Relaxed structures from a DFT study of Li on Al's site in Al7BN8 (Cm)

They can include metastable forms and reference structures, such as a clean host or a free molecule. Learned potentials proposed many of the starting structures, and made any amorphous part.

A periodic cell (Al41B6LiN48, charge +2), relaxed in r2SCAN with forces of up to 0.14 eV/Å left:
96
Lattice="9.7657 0 0.0055 4.8829 -9.1373 0.0027 -0.0177 0 -10.5579" pbc="T T T"
Al 5.039 -6.101 -10.522
Al 9.785 -6.066 -10.524
N 12.929 -6.107 -10.526
Al 4.892 -3.076 -10.524
N 8.039 -3.037 -10.527
Al 9.915 -3.042 -10.519
Al 0.061 0 -10.529
Li 5.497 0 -10.414
N 5.609 -7.66 -9.664
Al 7.521 -7.61 -9.706
Al 2.619 -1.544 -9.716
N 10.479 -1.481 -9.661
Al 12.263 -7.554 -9.611
Al 2.51 -4.616 -9.64
N 5.52 -4.569 -9.619
N 10.4 -4.572 -9.618
Al 7.396 -4.529 -9.634
Al 7.38 -1.59 -9.611
N 10.412 -7.474 -9.541
N 5.523 -1.662 -9.539
Al 5.005 -7.604 -7.875
Al 9.887 -1.533 -7.871
N 7.936 -7.762 -7.833
Al 9.855 -7.633 -7.817
N 12.84 -7.506 -7.792
N 3.049 -4.712 -7.797
Al 4.971 -4.571 -7.844
Al 9.856 -4.568 -7.841
N 7.935 -4.433 -7.795
N 7.953 -1.641 -7.79
Al 4.961 -1.492 -7.818
N 3.048 -1.377 -7.843
N 5.713 -9.136 -7.024
B 7.339 -9.136 -7.034
N 5.554 -6.091 -6.995
Al 7.394 -6.083 -7.009
N 10.604 -6.1 -6.967
B 12.226 -6.099 -6.977
Al 2.507 -3.057 -7.015
N 5.719 -3.036 -6.976
B 7.344 -3.038 -6.985
N 10.434 -3.046 -6.992
Al 7.394 -0.001 -6.965
N 10.43 -9.134 -6.926
N 12.722 -6.111 -5.373
N 7.837 -3.029 -5.375
N 2.967 -0.003 -5.416
Al 4.973 -9.136 -5.28
Al 4.855 -6.079 -5.293
N 8.025 -6.081 -5.282
N 3.141 -3.056 -5.29
Al 9.735 -3.056 -5.29
Al 9.748 -9.136 -5.215
Al 9.898 -6.106 -5.216
Al 5.013 -3.027 -5.218
N 7.985 0 -5.225
Al 7.324 -7.56 -4.461
Al 2.433 -1.584 -4.462
N 5.456 -7.585 -4.387
Al 7.361 -4.6 -4.379
Al 2.481 -4.538 -4.382
N 10.334 -1.548 -4.388
Al 12.237 -7.664 -4.323
N 5.48 -4.594 -4.348
N 10.364 -4.539 -4.342
Al 7.354 -1.475 -4.325
N 10.338 -7.663 -4.216
N 5.453 -1.47 -4.22
Al 5.039 -7.582 -2.596
N 7.736 -7.405 -2.606
Al 9.821 -4.595 -2.572
Al 4.937 -4.534 -2.577
N 2.845 -1.754 -2.609
Al 9.922 -1.556 -2.595
N 12.855 -7.8 -2.466
Al 9.606 -7.52 -2.497
N 7.898 -4.663 -2.524
N 3.02 -4.482 -2.533
Al 4.704 -1.603 -2.506
N 7.973 -1.341 -2.469
Al 2.47 -0.015 -1.909
B 2.404 -3.121 -1.759
N 10.426 -6.115 -1.698
Al 12.273 -6.121 -1.677
N 5.693 -6.041 -1.728
B 7.295 -6.015 -1.746
N 10.567 -3.093 -1.722
N 5.537 -3.004 -1.696
Al 7.387 -3.014 -1.678
N 0.663 0 -1.717
B 7.89 -0.002 -1.706
N 9.307 -9.116 -1.359
N 7.904 -6.064 -0.165
N 3.015 -3.086 -0.164
N 3.466 -0.005 -0.234
N 7.893 -0.002 -0.152

A periodic cell (Al41B6LiN48, charge +4), relaxed in r2SCAN with forces of up to 0.29 eV/Å left:
96
Lattice="9.7657 0 0.0055 4.8829 -9.1373 0.0027 -0.0177 0 -10.5579" pbc="T T T"
Al 4.968 -6.047 -10.53
N 8.028 -3.093 -10.544
N 2.582 -0.04 -10.445
N 10.338 -7.831 -9.877
Al 2.326 -1.697 -9.78
Al 12.403 -7.672 -9.72
Al 8.145 -1.54 -9.659
Al 7.245 -7.574 -9.62
N 5.403 -7.539 -9.573
N 10.351 -4.72 -9.632
Al 12.212 -4.708 -9.636
N 5.462 -4.475 -9.6
Al 7.354 -4.51 -9.613
N 10.197 -1.609 -9.6
Li 4.014 -0.221 -9.204
N 3.462 -1.976 -8.344
Al 9.852 -4.574 -7.853
N 7.934 -7.741 -7.778
Al 4.88 -7.556 -7.83
Al 9.887 -7.647 -7.845
N 12.737 -7.552 -7.831
N 3.026 -4.845 -7.809
Al 4.931 -4.604 -7.825
N 7.952 -4.424 -7.776
N 7.95 -1.64 -7.786
Al 9.903 -1.522 -7.747
Al 5.042 -1.701 -7.578
Al 2.594 -3.165 -7.089
N 5.757 -9.062 -6.988
N 5.555 -6.094 -6.971
N 10.585 -6.14 -7.039
B 12.219 -6.132 -7.013
N 10.516 -3.057 -7.016
N 5.515 -0.066 -7.019
Al 7.383 -0.03 -6.983
Al 7.392 -6.024 -6.949
N 5.809 -3.152 -6.908
B 7.394 -3.121 -6.925
B 7.222 -8.712 -6.775
N 7.857 -9.06 -5.429
N 12.743 -6.116 -5.409
N 7.907 -3.037 -5.373
N 12.888 -9.136 -5.257
Al 4.877 -6.067 -5.26
Al 9.91 -6.099 -5.258
Al 9.804 -3.056 -5.294
N 3.181 -3.014 -5.338
Al 4.987 -9.113 -5.214
Al 9.766 -9.119 -5.237
N 8.035 -6.075 -5.237
Al 5.042 -3.049 -5.162
Al 12.271 -7.654 -4.352
N 5.497 -7.562 -4.359
Al 2.512 -4.532 -4.425
N 10.402 -4.548 -4.391
Al 2.488 -1.548 -4.425
N 10.391 -1.543 -4.405
N 10.382 -7.649 -4.306
Al 7.36 -7.518 -4.322
N 5.515 -4.588 -4.31
Al 7.394 -4.586 -4.343
N 5.496 -1.457 -4.261
Al 7.399 -1.477 -4.342
Al 5.015 -7.569 -2.588
Al 9.753 -7.489 -2.575
Al 9.816 -4.569 -2.634
N 3.043 -4.455 -2.584
Al 4.957 -4.527 -2.557
N 2.989 -1.644 -2.564
Al 9.915 -1.537 -2.623
N 12.849 -7.789 -2.494
N 7.88 -7.452 -2.491
N 7.901 -4.664 -2.499
Al 4.853 -1.53 -2.501
N 7.976 -1.357 -2.49
N 5.532 -9.126 -1.809
B 2.408 -3.134 -1.802
N 10.569 -3.074 -1.787
Al 7.371 -9.134 -1.706
Al 12.269 -6.092 -1.733
N 5.699 -6.046 -1.703
B 7.312 -6.047 -1.695
N 10.433 -6.05 -1.746
Al 7.373 -3.011 -1.668
B 7.967 -0.006 -1.719
N 5.517 -2.974 -1.615
N 10.116 -8.992 -1.374
N 2.849 -3.163 -0.258
N 8.093 -0.016 -0.193
N 10.187 -9.031 -0.114
N 7.84 -6.086 -0.089
Al 9.721 -6.134 -0.075
Al 5.265 -9.094 -0.001
N 12.888 -6.125 -0.013
Al 4.673 -3.17 -0.015
Al 9.916 -3.21 -0.044

A periodic cell (Al41B6LiN48, charge -1, atomic moments summing to 0.7 μB), relaxed in r2SCAN with forces of up to 0.17 eV/Å left:
96
Lattice="9.7657 0 0.0055 4.8829 -9.1373 0.0027 -0.0177 0 -10.5579" pbc="T T T"
Li 9.86 -9.116 -10.52
Al 5.002 -6.108 -10.539
Al 9.752 -6.105 -10.544
N 12.895 -6.103 -10.539
N 8.007 -3.051 -10.545
Al 9.88 -3.045 -10.535
N 3.024 -0.018 -10.516
Al 12.2 -7.597 -9.666
Al 2.476 -4.618 -9.656
Al 7.365 -4.539 -9.655
Al 7.339 -1.549 -9.675
Al 7.389 -7.667 -9.645
N 5.488 -7.638 -9.632
N 10.371 -7.512 -9.596
N 5.485 -4.564 -9.643
N 10.364 -4.58 -9.638
N 5.492 -1.655 -9.601
Al 2.487 -1.494 -9.65
N 10.358 -1.513 -9.628
Al 4.944 -7.607 -7.867
Al 9.829 -7.635 -7.876
Al 4.947 -4.583 -7.868
Al 9.833 -4.57 -7.862
Al 4.933 -1.5 -7.869
Al 9.823 -1.543 -7.862
N 7.907 -7.751 -7.782
N 12.795 -7.498 -7.798
N 3.028 -4.699 -7.808
N 7.912 -4.455 -7.806
N 7.905 -1.657 -7.803
N 3.021 -1.405 -7.789
N 5.534 -6.094 -6.997
Al 7.377 -6.103 -6.983
N 10.584 -6.092 -6.996
B 12.208 -6.106 -7
Al 2.491 -3.053 -6.985
N 5.698 -3.051 -7.014
N 10.415 -3.054 -6.993
B 7.327 -3.05 -7.008
N 0.811 -0.006 -7.02
B 2.447 -0.006 -7.008
N 5.534 -0.002 -6.986
Al 7.373 -0.006 -6.988
N 12.747 -6.1 -5.397
N 7.863 -3.055 -5.403
N 2.98 -0.009 -5.393
Al 4.88 -6.101 -5.282
N 8.018 -6.099 -5.255
N 3.135 -3.055 -5.259
Al 5.011 -3.052 -5.258
Al 9.762 -3.053 -5.278
Al 0.131 -0.006 -5.264
Al 4.879 -0.005 -5.273
N 8.017 -0.009 -5.256
Al 9.895 -6.099 -5.248
Al 12.263 -7.653 -4.364
N 5.508 -7.595 -4.365
Al 7.39 -7.593 -4.359
N 5.5 -4.603 -4.362
Al 7.381 -4.61 -4.368
Al 2.498 -4.545 -4.37
N 10.383 -4.547 -4.353
Al 2.504 -1.562 -4.365
N 10.389 -1.556 -4.364
N 5.496 -1.507 -4.354
Al 7.379 -1.503 -4.368
N 10.38 -7.646 -4.343
Al 4.969 -7.632 -2.587
Al 4.96 -4.57 -2.583
Al 9.842 -4.586 -2.575
Al 4.967 -1.544 -2.555
Al 9.853 -1.523 -2.584
N 12.829 -7.725 -2.536
Al 9.849 -7.612 -2.542
N 7.931 -7.502 -2.515
N 7.927 -4.707 -2.527
N 3.046 -4.452 -2.529
N 3.048 -1.658 -2.522
N 7.95 -1.437 -2.542
N 5.804 -0.015 -1.845
N 5.715 -6.101 -1.743
B 7.346 -6.106 -1.708
N 10.436 -6.087 -1.711
Al 12.276 -6.098 -1.702
B 2.46 -3.053 -1.714
N 5.553 -3.067 -1.72
Al 7.393 -3.061 -1.709
N 10.598 -3.051 -1.738
N 0.663 -0.008 -1.735
Al 2.515 -0.013 -1.678
B 7.347 -0.012 -1.73
N 7.867 -6.09 -0.126
N 2.979 -3.067 -0.129
N 7.881 -0.006 -0.134
Al 4.874 -3.059 -0.007
Al 0.027 -0.005 -0.002

A periodic cell (Al41B6LiN48, charge +1, atomic moments summing to 0.7 μB), relaxed in r2SCAN with forces of up to 0.14 eV/Å left:
96
Lattice="9.7657 0 0.0055 4.8829 -9.1373 0.0027 -0.0177 0 -10.5579" pbc="T T T"
Al 5.037 -6.1 -10.52
Al 9.791 -6.075 -10.516
N 12.928 -6.106 -10.525
Al 4.905 -3.063 -10.517
N 8.042 -3.033 -10.527
Al 9.917 -3.039 -10.517
Al 0.061 0 -10.531
Li 5.458 0 -10.406
N 5.608 -7.66 -9.665
Al 7.525 -7.613 -9.714
Al 2.636 -1.53 -9.72
N 10.486 -1.478 -9.662
Al 12.244 -7.55 -9.607
N 10.409 -7.483 -9.551
Al 2.513 -4.612 -9.641
N 5.52 -4.572 -9.619
N 10.402 -4.566 -9.617
Al 7.397 -4.528 -9.637
N 5.524 -1.654 -9.552
Al 7.36 -1.589 -9.609
Al 5.005 -7.605 -7.877
Al 9.887 -1.533 -7.874
N 7.939 -7.762 -7.835
Al 9.862 -7.633 -7.832
N 12.845 -7.505 -7.789
N 3.053 -4.707 -7.797
Al 4.976 -4.568 -7.843
Al 9.86 -4.57 -7.84
N 7.937 -4.434 -7.794
N 7.96 -1.638 -7.79
Al 4.977 -1.503 -7.835
N 3.056 -1.378 -7.84
N 5.557 -6.092 -6.994
Al 7.397 -6.087 -7.013
N 10.602 -6.099 -6.961
B 12.222 -6.1 -6.974
Al 2.513 -3.052 -7.016
N 5.718 -3.037 -6.965
B 7.34 -3.037 -6.979
N 10.439 -3.045 -6.992
N 0.834 0.001 -7.027
B 2.458 -0.001 -7.037
Al 7.394 -0.002 -6.969
N 5.551 0 -6.932
N 12.725 -6.112 -5.369
N 7.842 -3.027 -5.371
N 2.97 -0.002 -5.409
Al 4.855 -6.08 -5.294
N 8.023 -6.08 -5.283
N 3.141 -3.058 -5.287
Al 9.737 -3.058 -5.291
Al 0.09 0 -5.285
Al 9.897 -6.107 -5.214
Al 5.015 -3.03 -5.217
Al 4.867 0 -5.223
N 7.985 -0.001 -5.226
Al 7.322 -7.557 -4.456
Al 2.437 -1.584 -4.459
N 5.456 -7.587 -4.391
Al 7.362 -4.598 -4.378
Al 2.48 -4.541 -4.381
N 10.337 -1.549 -4.389
Al 12.236 -7.665 -4.323
N 5.481 -4.597 -4.344
N 10.365 -4.54 -4.341
Al 7.352 -1.475 -4.325
N 10.338 -7.666 -4.212
N 5.453 -1.471 -4.215
Al 5.04 -7.58 -2.598
N 7.735 -7.389 -2.608
Al 9.819 -4.599 -2.57
Al 4.935 -4.537 -2.572
N 2.847 -1.756 -2.61
Al 9.922 -1.556 -2.596
N 12.854 -7.8 -2.467
Al 9.595 -7.53 -2.487
N 7.899 -4.659 -2.528
N 3.019 -4.482 -2.533
Al 4.705 -1.604 -2.49
N 7.972 -1.341 -2.47
Al 2.469 -0.005 -1.907
B 7.29 -6.024 -1.753
B 2.404 -3.113 -1.761
N 10.424 -6.118 -1.697
Al 12.271 -6.122 -1.674
N 5.684 -6.042 -1.725
N 10.564 -3.093 -1.723
N 5.539 -3.014 -1.698
Al 7.386 -3.017 -1.676
N 0.656 0.001 -1.725
B 7.892 -0.001 -1.7
N 9.315 -9.131 -1.361
N 3.406 -0.001 -0.253
N 7.905 -6.059 -0.164
N 3.02 -3.082 -0.165
N 7.901 -0.002 -0.152

A periodic cell (Al41B6LiN48, charge +3, atomic moments summing to 0.7 μB), relaxed in r2SCAN with forces of up to 0.38 eV/Å left:
96
Lattice="9.7657 0 0.0055 4.8829 -9.1373 0.0027 -0.0177 0 -10.5579" pbc="T T T"
Al 4.964 -6.051 -10.53
N 8.023 -3.084 -10.545
N 2.545 -0.037 -10.443
N 10.361 -7.831 -9.824
Al 2.309 -1.689 -9.767
Al 12.338 -7.678 -9.725
Al 8.115 -1.52 -9.676
Al 7.252 -7.572 -9.612
N 5.414 -7.532 -9.571
N 10.345 -4.721 -9.631
Al 12.207 -4.709 -9.638
N 5.459 -4.465 -9.607
Al 7.354 -4.509 -9.618
N 10.171 -1.61 -9.599
Li 4.047 -0.216 -9.305
N 3.43 -1.947 -8.323
Al 9.889 -7.652 -7.866
Al 9.851 -4.577 -7.852
N 7.929 -7.735 -7.762
Al 4.882 -7.551 -7.835
N 12.749 -7.543 -7.828
N 3.023 -4.835 -7.807
Al 4.929 -4.595 -7.833
N 7.946 -4.42 -7.776
N 7.952 -1.627 -7.796
Al 9.899 -1.519 -7.743
Al 5.025 -1.679 -7.589
Al 2.583 -3.156 -7.085
N 5.759 -9.058 -6.984
N 5.55 -6.083 -6.973
N 10.579 -6.14 -7.033
B 12.217 -6.133 -7.018
N 10.504 -3.057 -7.01
N 5.52 -0.059 -7.009
Al 7.386 -0.018 -6.985
Al 7.387 -6.022 -6.949
N 5.801 -3.135 -6.92
B 7.387 -3.113 -6.93
B 7.225 -8.709 -6.773
N 7.856 -9.058 -5.425
N 12.739 -6.113 -5.406
N 7.903 -3.035 -5.378
N 12.891 -9.132 -5.256
Al 4.873 -6.069 -5.263
Al 9.801 -3.055 -5.287
N 3.179 -3.015 -5.335
Al 4.99 -9.113 -5.213
Al 9.771 -9.112 -5.234
N 8.034 -6.069 -5.24
Al 9.909 -6.105 -5.247
Al 5.04 -3.045 -5.163
N 5.501 -7.559 -4.365
Al 2.511 -4.532 -4.419
N 10.401 -4.548 -4.384
Al 2.492 -1.549 -4.413
N 10.394 -1.544 -4.402
Al 12.266 -7.654 -4.345
N 10.378 -7.649 -4.293
Al 7.366 -7.51 -4.314
N 5.515 -4.589 -4.32
Al 7.395 -4.582 -4.341
N 5.496 -1.457 -4.271
Al 7.397 -1.471 -4.34
Al 5.02 -7.577 -2.589
Al 9.818 -4.59 -2.622
N 3.04 -4.463 -2.577
Al 4.955 -4.529 -2.567
N 2.995 -1.669 -2.562
Al 9.918 -1.533 -2.616
N 12.861 -7.785 -2.499
Al 9.764 -7.555 -2.527
N 7.877 -7.428 -2.494
N 7.903 -4.657 -2.501
Al 4.875 -1.498 -2.484
N 7.984 -1.354 -2.495
N 5.566 -9.127 -1.824
B 2.413 -3.123 -1.8
N 10.568 -3.081 -1.784
Al 7.417 -9.131 -1.706
B 7.309 -6.055 -1.705
N 10.426 -6.072 -1.729
Al 12.264 -6.105 -1.728
N 5.695 -6.044 -1.706
Al 7.373 -3.004 -1.677
B 7.917 0.001 -1.715
N 5.52 -2.986 -1.636
N 10.155 -9.051 -1.433
N 12.998 -9.136 -0.2
N 2.856 -3.152 -0.247
N 7.839 -6.082 -0.087
N 5.345 -0.004 -0.093
Al 5.285 -9.085 -0.015
Al 9.726 -6.177 -0.047
N 12.888 -6.127 -0.007
Al 4.687 -3.164 -0.04
Al 9.911 -3.214 -0.044

A periodic cell (Al41B6LiN48, charge -1, atomic moments summing to 0.7 μB), relaxed in r2SCAN with forces of up to 0.24 eV/Å left:
96
Lattice="9.7657 0 0.0055 4.8829 -9.1373 0.0027 -0.0177 0 -10.5579" pbc="T T T"
N 12.898 -6.092 -10.541
N 8.008 -3.022 -10.543
Al 9.884 -3.049 -10.538
Al 4.961 0 -10.543
Li 7.494 -7.626 -9.675
Al 12.244 -7.579 -9.651
Al 2.477 -4.607 -9.661
Al 7.363 -4.536 -9.679
Al 2.486 -1.456 -9.658
Al 7.365 -1.546 -9.652
N 5.326 -7.627 -9.63
N 10.351 -7.586 -9.638
N 10.358 -4.606 -9.645
N 5.479 -4.524 -9.641
N 5.495 -1.545 -9.637
N 10.364 -1.501 -9.636
Al 9.793 -7.646 -7.865
Al 4.94 -4.579 -7.869
Al 9.821 -4.569 -7.87
Al 4.938 -1.512 -7.869
Al 9.833 -1.536 -7.861
Al 4.961 -7.61 -7.838
N 12.785 -7.493 -7.794
N 3.018 -4.706 -7.809
N 7.905 -4.456 -7.817
N 7.913 -1.649 -7.805
N 3.028 -1.417 -7.802
N 7.907 -7.785 -7.633
B 7.333 -9.117 -6.981
N 5.522 -6.083 -6.993
Al 7.362 -6.106 -6.986
N 10.568 -6.103 -7.021
B 12.203 -6.101 -7.007
Al 2.486 -3.052 -6.998
N 10.409 -3.057 -7
N 5.692 -3.045 -7.022
B 7.322 -3.049 -7.01
N 0.807 -0.011 -7.008
N 5.532 -0.008 -6.993
Al 7.37 -0.005 -6.984
N 12.732 -6.096 -5.403
N 7.85 -3.041 -5.42
N 2.968 -0.02 -5.359
Al 4.865 -6.09 -5.28
N 8.002 -6.08 -5.252
Al 9.877 -6.096 -5.263
N 3.12 -3.053 -5.269
Al 9.748 -3.051 -5.285
Al 4.995 -3.041 -5.267
Al 0.119 -0.002 -5.26
Al 4.862 -0.004 -5.278
N 8.007 0 -5.257
N 5.486 -7.587 -4.366
Al 7.371 -7.581 -4.363
N 10.37 -7.641 -4.362
Al 12.249 -7.647 -4.368
N 5.478 -4.587 -4.368
Al 7.359 -4.587 -4.386
Al 2.486 -4.542 -4.376
N 10.374 -4.546 -4.368
Al 2.479 -1.57 -4.362
N 10.362 -1.556 -4.362
N 5.488 -1.501 -4.357
Al 7.367 -1.49 -4.371
Al 4.953 -7.616 -2.584
Al 9.829 -7.602 -2.579
N 7.919 -4.645 -2.574
Al 9.828 -4.576 -2.586
Al 4.944 -4.549 -2.587
Al 4.937 -1.526 -2.575
Al 9.836 -1.508 -2.581
N 12.801 -7.736 -2.53
N 7.918 -7.479 -2.538
N 3.03 -4.447 -2.535
N 3.022 -1.663 -2.539
N 7.918 -1.388 -2.529
N 5.699 -6.077 -1.766
N 5.54 -9.131 -1.734
Al 7.388 -9.123 -1.685
N 10.596 -9.132 -1.741
B 12.216 -9.136 -1.725
B 7.346 -6.065 -1.713
N 10.425 -6.089 -1.724
Al 12.267 -6.091 -1.705
B 2.448 -3.037 -1.723
N 5.536 -3.039 -1.72
Al 7.38 -3.034 -1.709
N 10.582 -3.043 -1.742
N 7.852 -5.98 -0.231
N 12.749 -9.134 -0.128
N 2.972 -3.062 -0.128
Al 5.057 -6.071 0.001
Al 9.717 -6.102 -0.014
Al 4.868 -3.03 -0.002
N 3.167 -0.072 -0.032
Al 0.017 -0.01 -0.016

A periodic cell (Al41B6LiN48, charge -2), relaxed in r2SCAN with forces of up to 0.26 eV/Å left:
96
Lattice="9.7657 0 0.0055 4.8829 -9.1373 0.0027 -0.0177 0 -10.5579" pbc="T T T"
N 7.997 -3.044 -10.551
Al 4.958 -6.135 -10.498
N 12.843 -6.086 -10.547
Al 4.852 -3.053 -10.549
Al 9.875 -3.065 -10.544
Al 4.957 -0.006 -10.527
Al 9.745 -0.005 -10.54
Al 2.455 -4.613 -9.654
Al 7.352 -4.576 -9.702
Al 7.359 -1.556 -9.663
N 5.317 -7.664 -9.622
Li 7.323 -7.718 -9.584
N 10.367 -7.595 -9.634
Al 12.268 -7.596 -9.642
N 5.47 -4.562 -9.648
N 10.338 -4.621 -9.646
N 5.49 -1.563 -9.633
Al 2.481 -1.474 -9.641
N 10.359 -1.524 -9.636
Al 9.774 -7.662 -7.862
Al 4.945 -7.622 -7.867
Al 4.942 -4.601 -7.87
Al 9.809 -4.582 -7.869
Al 4.932 -1.526 -7.864
Al 9.831 -1.539 -7.862
N 12.768 -7.492 -7.768
N 3.016 -4.714 -7.809
N 7.898 -4.481 -7.836
N 7.91 -1.643 -7.829
N 3.029 -1.431 -7.794
N 7.924 -7.799 -7.625
B 7.335 -9.091 -6.975
N 5.523 -6.103 -6.989
Al 7.371 -6.142 -6.986
N 10.561 -6.115 -7.018
B 12.194 -6.131 -7.003
Al 2.486 -3.063 -6.993
N 5.686 -3.06 -7.031
N 10.409 -3.065 -7.008
B 7.327 -3.044 -7.03
N 0.801 -0.014 -6.997
N 5.528 -0.027 -6.981
Al 7.363 -0.011 -6.985
N 7.845 -3.024 -5.503
N 12.743 -6.119 -5.398
Al 4.871 -6.109 -5.28
Al 9.874 -6.099 -5.261
N 3.131 -3.058 -5.265
Al 5.002 -3.054 -5.267
Al 9.744 -3.076 -5.288
Al 0.113 -0.015 -5.255
N 2.957 -0.023 -5.315
Al 4.849 -0.019 -5.269
N 8 -0.005 -5.253
N 7.995 -6.075 -5.23
Al 12.233 -7.654 -4.361
Al 2.523 -4.561 -4.378
N 5.488 -4.605 -4.364
N 10.434 -4.561 -4.401
Al 7.379 -4.529 -4.423
Al 2.468 -1.585 -4.354
N 10.343 -1.577 -4.353
N 5.495 -1.517 -4.352
Al 7.377 -1.509 -4.368
N 10.345 -7.651 -4.348
N 5.475 -7.603 -4.345
Al 7.356 -7.574 -4.338
N 8.06 -4.238 -2.792
Al 4.912 -7.667 -2.575
Al 9.812 -7.599 -2.56
Al 5.004 -4.583 -2.565
Al 9.838 -4.518 -2.632
Al 4.943 -1.54 -2.571
Al 9.804 -1.536 -2.571
N 12.777 -7.714 -2.525
N 7.875 -7.524 -2.469
N 3.071 -4.466 -2.531
N 3.033 -1.689 -2.536
N 7.89 -1.302 -2.512
N 10.568 -9.129 -1.737
B 12.203 -9.132 -1.719
N 5.702 -6.165 -1.708
N 10.393 -6.062 -1.748
Al 12.238 -6.077 -1.709
B 2.465 -3.045 -1.706
N 5.543 -3.049 -1.705
Al 7.393 -2.964 -1.732
N 10.626 -3.04 -1.731
Al 2.486 -0.072 -1.659
N 0.642 -0.03 -1.723
B 7.217 -6.459 -1.483
N 7.851 -6.05 -0.227
N 2.979 -3.073 -0.112
N 7.847 -0.013 -0.139
Al 9.716 -6.125 -0.021
N 3.166 -0.094 -0.014
